{"formula": "CuFe2N5P2", "sg": "Cmc21", "xc": "r²SCAN+rVV10", "net magnetic moment [μB/atom]": 0.00}
{"formula": "gallium aluminum phosphide GaAlP2", "sg": "Pmc21", "xc": "G0W0@r²SCAN (with r²SCAN's spin-orbit coupling added)", "calculated least direct gap by G0W0 with spin-orbit coupling [eV]": 2.58, "calculated excess of the least direct gap over the band gap by G0W0 with spin-orbit coupling [eV]": 0.20}